Simulation summary

HSE06 run on PbGeSi3 (space group Imm2, #44), in the SnGeSi3 lattice finished: calculated energy gap = 0.4 eV
HSE06 run on ScTlS2O8 (space group P-3m1, #164) finished: calculated energy gap = 6.2 eV
r²SCAN+SOC run on Hf2V3Mo2 (space group R-3m) finished: near-Fermi-level density of states (DOS, window half-width ≈ 0.2 eV) = 1.307 states/eV per atom
r2SCAN run on rubidium dibromoiodide (space group R-3m, #166), uniaxial strain ∥ [0001]: +2.4%, transverse dimensions constant finished: strain energy per atom = 1.546 meV per atom, longitudinal stress in uniaxial tension (+) or compression (−) = 0.365 GPa
r2SCAN run on TaAg5 (space group P4/mmm) finished: volume = 17 Å³/atom
PBEsol run on Lu2BiO2 (space group I4/mmm), at 16 GPa finished: volume = 16 Å³/atom
PBEsol run on Ba3SrAu2O (space group Cmmm) (remark: doubtful) finished: energy relative to the Immm ordering = 44.79 meV per atom
r2SCAN run on KAlSeTe (space group I2_12_12_1, #24) finished: volume = 33 Å³/atom
PBEsol run on cadmium aluminate (space group Imma, #74) (remark: without LO-TO splitting) finished: highest optical phonon frequency at Γ = 713 cm^-1
PBEsol run on BaAg5 (space group P6/mmm, #191) finished: near-Fermi-level density of states (DOS, window half-width ≈ 0.2 eV) = 0.488 states/eV per atom
r2SCAN run on Ba3Ga2Ge2 (space group Immm) finished: Debye temperature (elastic) = 223.2 K
SevenNet-l3i5 (machine-learned potential) run on Cu6PNbS8 (space group P-4m2, #115) finished: compression modulus = 29 GPa